Simulation summary

Crystal  System  Functional  Remark  log₁₀(D_∥ / cm² s⁻¹) of the defect at 300 °C, parallel to [1̄10]
Mo-site vacancy at the Mo/Si-terminated (110) facet of MoSi₂ (C11b)  unreconstructed  RPBE + transition-state theory with r²SCAN vibrations  the same calculation in r2SCAN missed its lab check on pure metals' adatoms; a lower path may exist; uses lower magnetic states in which it wasn't relaxed; this ideal face wouldn't be stable in equilibrium  -20.3